DFT results

At the LAK level, TiNb2TaC4 in P2/m (remark: doubtful: it includes the strain energy of another functional's geometry) shows a formation energy from the elements of -0.8 eV atom⁻¹. According to PET-OMAD-S (machine-learned potential), Au5Hg in P3m1, trigonal has a formation energy from the elements of 0.0 eV atom⁻¹. According to PBE+D3(BJ)-ATM, TlGaSSe in P3m1 has a formation energy from the elements of -0.4 eV atom⁻¹. At the r2SCAN+rVV10 level, H-LaBO3 in P21/m (remark: doubtful: it includes the strain energy of another functional's geometry) shows a formation energy from the elements of -3.4 eV atom⁻¹. At the r2SCAN+rVV10 level, Ag3In3SnSb in Pm (remark: doubtful: it includes the strain energy of another functional's geometry) shows a formation energy from the elements of 0.1 eV atom⁻¹. At the DFT-PBE level, PdP2 in C2/c, monoclinic shows a formation energy from the elements of -0.5 eV atom⁻¹. According to DFT (r2SCAN), PbBiScTe4 in I-4m2, tetragonal has a formation energy from the elements of -0.6 eV atom⁻¹. At the rev-vdW-DF2 level, HfMoSe2Te2 in P-6m2, hexagonal shows a formation energy from the elements of -0.7 eV atom⁻¹. According to DFT-PBEsol, CoNi2Si6 in I4/mmm, tetragonal (remark: doubtful: it includes the strain energy of another functional's geometry) has a formation energy from the elements of -0.5 eV atom⁻¹. According to PET-OMAD-S (machine-learned potential), anticotunnite Cs2Se has a formation energy from the elements of -1.1 eV atom⁻¹. At the DFT (r2SCAN) level, Pb2F3Cl in R3m, rhombohedral (remark: doubtful: it includes the strain energy of another functional's geometry) shows a formation energy from the elements of -2.2 eV atom⁻¹. According to DFT-PBEsol, CdSnO3 in C2/m, monoclinic has a formation energy from the elements of -1.4 eV atom⁻¹. At the PBE+SOC level, zinc-blende InSb in F-43m shows a formation energy from the elements of -0.1 eV atom⁻¹. When InSb (F-43m) is measured, the formation enthalpy is -30.5 kJ/mol (298.15 K). At the DFT-PBEsol level, AgCuPtSn in F-43m, cubic (remark: doubtful: it includes the strain energy of another functional's geometry) shows a formation energy from the elements of -0.1 eV atom⁻¹. At the DFT-PBEsol level, B2 TiZn in Pm-3m shows a formation energy from the elements of -0.2 eV atom⁻¹. At the DFT-PBEsol level, YAlN2 in P4/mmm, tetragonal shows a formation energy from the elements of -1.2 eV atom⁻¹. According to PET-OMAD-S (machine-learned potential), ordered Ta0.5Nb0.5P in Imm2, orthorhombic (Imm2-ordered, unlike-pair fraction 33%) has a formation energy from the elements of -1.1 eV atom⁻¹. At the PW91 level, TaVN2 in P-6, hexagonal shows a formation energy from the elements of -1.3 eV atom⁻¹. At the MACE-MPA-0 (machine-learned potential) level, LiCo6N4 in P-6m2, hexagonal (remark: doubtful: it relaxed to a cell whose proportions differ from the given one's by over 8%) shows a formation energy from the elements of 0.2 eV atom⁻¹. According to r2SCAN+D3(BJ)-ATM, Zr4NbO10 in Immm, orthorhombic has a formation energy from the elements of -3.5 eV atom⁻¹. According to DFT-PBE, ZrNbHf2Si4 in Pmmm, orthorhombic (remark: doubtful: it includes the strain energy of another functional's geometry) has a formation energy from the elements of -0.5 eV atom⁻¹. At the DFT-PBE level, TiTaC2 in R3m shows a formation energy from the elements of -0.2 eV atom⁻¹. According to DFT-PBEsol, ordered HgS0.6Se0.4 in R3m, rhombohedral has a formation energy from the elements of -0.2 eV atom⁻¹. According to DFT-PBE, LiPt2InF8 in I422 has a formation energy from the elements of -1.7 eV atom⁻¹. According to DFT-PBEsol, Hf2Si2PI in P4mm, tetragonal has a formation energy from the elements of -0.7 eV atom⁻¹. According to rVV10, TaSi2C3 in P3m1, trigonal (remark: doubtful: it includes the strain energy of another functional's geometry) has a formation energy from the elements of 0.0 eV atom⁻¹. According to PET-MAD-S 1.6 (machine-learned potential), W2MoPd3Si3 in I4mm (remark: doubtful: it relaxed to a cell whose proportions differ from the given one's by over 8%) has a formation energy from the elements of -0.1 eV atom⁻¹. At the DFT-PBEsol level, ordered W0.5Mo0.5Se0.25Te1.75 in Pm, monoclinic (remark: doubtful: it includes the strain energy of another functional's geometry) shows a formation energy from the elements of -0.2 eV atom⁻¹. According to DFT-PBE, Sr2TiNbO6 in P4/mmm, tetragonal (remark: doubtful: it includes the strain energy of another functional's geometry) has a formation energy from the elements of -3.1 eV atom⁻¹. At the PET-OMat-S (machine-learned potential) level, Nb3W4 in Cm shows a formation energy from the elements of 0.0 eV atom⁻¹. At the PBE+U level, Mg3FeSi2O8 in Pmc21, orthorhombic shows a formation energy from the elements of -3.0 eV atom⁻¹. According to DFT-PBE, Pd3Ag3Sn2 in Pmm2, orthorhombic has a formation energy from the elements of -0.2 eV atom⁻¹.